Computed values

With DFT (PBEsol), we obtain for trigonal Cd2SeTe [P-3m1] a density of states within about 0.4 eV of the Fermi level of 0.261 states/eV per atom.

Calculations on monoclinic NbWTe4 [P21/m] with LAK yield a density of states within about 0.4 eV of the Fermi level of 0.346 states/eV per atom.

With DFT (PBEsol), we obtain for monoclinic Zr2HfCN2 [C2/c] a density of states within about 0.4 eV of the Fermi level of 0.275 states/eV per atom.

With AM05, we obtain for tetragonal PdTe [P42/m] a density of states within about 0.4 eV of the Fermi level of 0.304 states/eV per atom.

With r2SCAN meta-GGA, we obtain for hexagonal Al5Co2 [P63/mmc] (biaxially strained by +3% in the (0001) plane) a density of states within about 0.4 eV of the Fermi level of 0.297 states/eV per atom, an energy relative to the unstrained cell of 21.74 meV/atom and a mean in-plane stress, positive in tension of 8.264 GPa.

With vdW-DF-C09, we obtain for orthorhombic Al8TaTi3 [Imm2] a density of states within about 0.4 eV of the Fermi level of 0.466 states/eV per atom.

With DFT (PBE), we obtain for Mo3ReS8 [Imm2] (+1.8% shear strain between [001] and [010]) a density of states within about 0.4 eV of the Fermi level of 0.238 states/eV per atom.

Calculations on trigonal Al2Ni9Ge [P-3m1] with r2SCAN meta-GGA (remark: doubtful) yield a density of states within about 0.4 eV of the Fermi level of 0.625 states/eV per atom and a spin polarisation near the Fermi level of -44.86 %.

With WC, we obtain for tetragonal PdPtFe2 [I4/mmm] a density of states within about 0.4 eV of the Fermi level of 0.775 states/eV per atom, a spin polarisation near the Fermi level of -50.07 % and a largest spin moment on one atom of 2.993 μB.

Calculations on trigonal Sn4MoS10 [P-3m1] with DFT (PBEsol) yield a density of states within about 0.4 eV of the Fermi level of 0.230 states/eV per atom.

Calculations on orthorhombic Pt2Si [Pnma] with DFT (PBEsol) yield a density of states within about 0.4 eV of the Fermi level of 0.165 states/eV per atom.

Calculations on tetragonal RuHfSr2O6 [P4/mbm] (biaxially strained by +2% in the (001) plane) with DFT-LDA yield a density of states within about 0.4 eV of the Fermi level of 0.410 states/eV per atom, an energy relative to the unstrained cell of 10.70 meV/atom and a mean in-plane stress, positive in tension of 6.931 GPa.

With DFT (PBE), we obtain for tetragonal PbMgCa2Ge2 [P-4m2] (ordered P-4m2 structure with 33% unlike-atom pairs) a density of states within about 0.4 eV of the Fermi level of 0.278 states/eV per atom and an energy relative to the P-4m2 order with 100% unlike pairs of 69.53 meV/atom.

With rSCAN, we obtain for orthorhombic Nb3Ag2S6Te [Amm2] a density of states within about 0.4 eV of the Fermi level of 0.360 states/eV per atom.

Calculations on monoclinic Mn5CdSe6 [C2/m] with WC (remark: not the ground state) yield a density of states within about 0.4 eV of the Fermi level of 0.533 states/eV per atom, a spin polarisation near the Fermi level of 2.93 % and a largest spin moment on one atom of 4.171 μB.

With DFT (PBE), we obtain for monoclinic Ag8LuKSb4 [C2/m] a density of states within about 0.4 eV of the Fermi level of 0.206 states/eV per atom.

With r2SCAN meta-GGA, we obtain for SnGeSi2Te8 [P3] a density of states within about 0.4 eV of the Fermi level of 0.574 states/eV per atom.

Calculations on monoclinic PtCrO2 [C2/m] (biaxially strained by +1% in the (010) plane) with DFT (PBEsol) (remark: doubtful: the average over energy may be far from the value at the Fermi level itself, and can even change the other way) yield a density of states within about 0.4 eV of the Fermi level of 0.195 states/eV per atom.

With vdW-DF-C09, we obtain for hexagonal VHfS4 [P-6m2] (nonmagnetic calculation) a density of states within about 0.4 eV of the Fermi level of 0.507 states/eV per atom.

With DFT (PBEsol), we obtain for Ba2LaLi3O7 [Pmmm] (remark: doubtful) a density of states within about 0.4 eV of the Fermi level of 0.905 states/eV per atom.

With r2SCAN meta-GGA, we obtain for tetragonal Nb2TiN3 [P4/mmm] (shear strain of +3.38% between the [110] and [001] directions) a density of states within about 0.4 eV of the Fermi level of 0.483 states/eV per atom, an energy relative to the unstrained cell of 3.546 meV/atom and a shear stress of 3.180 GPa.

With r2SCAN meta-GGA, we obtain for tetragonal Zr3Si [P42/n] (in the unit cell of Ta3Si) a density of states within about 0.4 eV of the Fermi level of 0.761 states/eV per atom.

Calculations on MnOTe [Imm2] (+2% biaxial strain in the (001) plane) with DFT (PBE) yield a density of states within about 0.4 eV of the Fermi level of 0.418 states/eV per atom and a largest spin moment on one atom of 2.837 μB.

With vdW-DF-cx, we obtain for monoclinic Mo4S3Te5 [Pm] (+3% equibiaxial strain in (001), other strain components zero) a density of states within about 0.4 eV of the Fermi level of 0.412 states/eV per atom.

With r2SCAN meta-GGA, we obtain for Mn4InAlB4 [Cmmm] (spins ferromagnetic) a density of states within about 0.4 eV of the Fermi level of 0.632 states/eV per atom, a spin polarisation near the Fermi level of -17.25 % and a largest spin moment on one atom of 1.711 μB.

Calculations on orthorhombic NiPtFeCr [Pmm2] (biaxially strained by +0.75% in the (100) plane) with r2SCAN meta-GGA yield a density of states within about 0.4 eV of the Fermi level of 0.787 states/eV per atom, a spin polarisation near the Fermi level of -2.46 %, a largest spin moment on one atom of 3.171 μB, an energy relative to the unstrained cell of 1.489 meV/atom and a mean in-plane stress, positive in tension of 2.704 GPa.

Calculations on orthorhombic SbVTe4 [Pmn21] with vdW-DF-C09 yield a density of states within about 0.4 eV of the Fermi level of 0.731 states/eV per atom.

Calculations on trigonal NiAgCo [P3m1] (-0.75% uniaxial deformation along [0001]) with DFT (PBEsol) (remark: doubtful) yield a density of states within about 0.4 eV of the Fermi level of 1.081 states/eV per atom, a largest spin moment on one atom of 1.819 μB, an energy relative to the unstrained cell of 0.605 meV/atom and a uniaxial stress, positive in tension of -1.783 GPa.

Calculations on rhombohedral NiHgO2 [R-3m] (in the unit cell of CdNiO2) with DFT-LDA yield a density of states within about 0.4 eV of the Fermi level of 0.580 states/eV per atom and a largest spin moment on one atom of 0.049 μB.

With DFT (PBE), we obtain for trigonal VMoS4 [P-3m1] (-1% uniaxial deformation along [1-100]) a density of states within about 0.4 eV of the Fermi level of 0.299 states/eV per atom, a spin polarisation near the Fermi level of -14.68 % and a largest spin moment on one atom of 0.594 μB.

Calculations on trigonal Nb2ZrHf3N6 [P3m1] with r²SCAN+rVV10 yield a density of states within about 0.4 eV of the Fermi level of 0.365 states/eV per atom.

Calculations on orthorhombic Ni8Ge3Si [Imm2] with RPBE yield a density of states within about 0.4 eV of the Fermi level of 0.539 states/eV per atom.